Li$_2$Mg$_2$Ga$_5$Al in R3m
functional: DFT (r2SCAN)
density: 4.26 g/cm³
energy above competing phases: 12 meV/atom
cohesive energy: 2.66 eV/atom
states at Fermi level: 0.16 per eV per atom

RaTeI in Pnma
functional: r2SCAN+rVV10
net moment: 0.00 μB/atom

CaY$_3$Si$_4$C$_2$ in P2/m
functional: DFT (r2SCAN)
net moment: 0.00 μB/atom

LaNi$_2$ZnAl$_4$ in Immm
functional: DFT (r2SCAN)
phonon-limited resistivity at 300 K: 14.5 μΩ cm

KTa3O5F6 in P-6
functional: a learned potential, harmonic, on a structure that the potential relaxed and DFT didn't
lowest optical phonon at Γ (negative if imaginary) by a learned potential: -62 cm⁻¹
highest phonon at Γ without the LO shift by a learned potential: 957 cm⁻¹
most imaginary phonon (negative, or 0 if there is none) by a learned potential: -67 cm⁻¹
top of the phonon spectrum by a learned potential: 978 cm⁻¹

Sn$_2$(SO$_4$)F$_2$ in P2
functional: r2SCAN+rVV10
volume: 15.1 Å³/atom

Li$_4$Mg$_2$ON$_2$ in P$\bar{3}$m1, gap: HSE06, wavelength: 589, thickness: 500
functional: an independent-particle absorption spectrum (r2SCAN, shifted to HSE06's gap)
computed height of the onset of absorption above the band gap: 0.03 eV
spread of the onset of absorption between polarisations: 0.32 eV
absorption coefficient at 589 nm: 0.00 per μm
limiting solar efficiency of a film 500 nm thick: 0.0 %
Abbe number: 23.1

NaGaCl$_4$ (sodium tetrachlorogallate) in I$\bar{4}$2m
functional: r2SCAN+rVV10
lowest optical vibration: 62 cm⁻¹
highest vibration at Γ, with the longitudinal shift: 400 cm⁻¹
frequency of Na in step with its own copies: 95 cm⁻¹